Calculated properties

formula & case & theory & remark & lower limit of log10 of the uptake rate on TiN(100) over that on Si3N4 (350 °C) & upper limit of log10 of the uptake rate on TiN(100) over that on Si3N4 (350 °C) \\
\hline
bare TiN(100) substrate compared with an amorphous Si$_3$N$_4$ substrate exposing 4.3 NH$_2$ and 4.3 NH sites per nm² & initial uptake of RuO4 after the inhibitor ethanol (100 Pa; a full layer wherever it stays), precursor partial pressure 10 Pa & transition-state theory on optB88-vdW//r2SCAN+rVV10 (no better than guessing on published processes) & r2SCAN+rVV10 missed its lab check on sticking probabilities; first steps on ideal surfaces, not a film's selectivity; one patch of a glass that a learned potential made; the limits are for a further step that takes 1 s or no time; the slab has a lower form; this approach missed its lab check on selectivity; uptake on Si3N4 is rough; uptake on TiN(100) is rough & 6.7 & 8.4 \\